Computed values

[PBEsol on rescaled r2SCAN geometries] TiN (titanium nitride) (space group Fm-3m), V_N–He complex, 3 Ti and 3 N around the helium atom (remark: not checked against measurements): Eb of interstitial He to the vacancy (no ZPE, Eb > 0 for attraction) = 1.71 eV, energy released when the vacancy captures an interstitial He atom (positive if exothermic, with r²SCAN zero-point correction) = 1.76 eV
[PBEsol on rescaled r2SCAN geometries] RuAl (space group Pm-3m), He trapped at a vacancy of Al, He next to 7 Al and 7 Ru, one Ru atom moved from its own site to a site of Al (remark: not checked against measurements; the lone vacancy reconstructs, with one Ru atom moved from its own site to a site of Al): Eb of interstitial He to the vacancy (no ZPE, Eb > 0 for attraction) = 2.94 eV, energy released when the vacancy captures an interstitial He atom (positive if exothermic, with r²SCAN zero-point correction) = 2.95 eV
[r2SCAN+rVV10 on rescaled r2SCAN geometries] Rh (rhodium) (space group Fm-3m), He–vacancy complex, nearest neighbors of He: 12 Rh (remark: not checked against measurements): Eb of interstitial He to the vacancy (no ZPE, Eb > 0 for attraction) = 3.67 eV, energy released when the vacancy captures an interstitial He atom (positive if exothermic, with r²SCAN zero-point correction) = 3.68 eV
[r2SCAN+rVV10 on rescaled r2SCAN geometries] CuAl2 (copper dialuminide) (space group I4/mcm), V_Al–He complex, 9 Al and 4 Cu around the helium atom (remark: not checked against measurements): Eb of interstitial He to the vacancy (no ZPE, Eb > 0 for attraction) = 1.43 eV, energy released when the vacancy captures an interstitial He atom (positive if exothermic, with r²SCAN zero-point correction) = 1.44 eV
[r2SCAN] Ir (iridium) (space group Fm-3m), He–vacancy complex, nearest neighbors of He: 12 Ir (remark: not checked against measurements): Eb of interstitial He to the vacancy (no ZPE, Eb > 0 for attraction) = 5.09 eV, E_bind(He_i–vacancy) incl. ZPE (attraction positive) = 5.10 eV
[RPBE] Ni (nickel) (space group Fm-3m), He–vacancy complex, FM, He coordinated by 12 Ni (remark: not checked against measurements): Eb of interstitial He to the vacancy (no ZPE, Eb > 0 for attraction) = 2.72 eV, E_bind(He_i–vacancy) incl. ZPE (attraction positive) = 2.72 eV
[r2SCAN+rVV10 on rescaled r2SCAN geometries] W (tungsten) (space group Im-3m), He–vacancy complex, nearest neighbors of He: 14 W (remark: not checked against measurements): Eb of interstitial He to the vacancy (no ZPE, Eb > 0 for attraction) = 4.86 eV, energy released when the vacancy captures an interstitial He atom (positive if exothermic, with r²SCAN zero-point correction) = 4.86 eV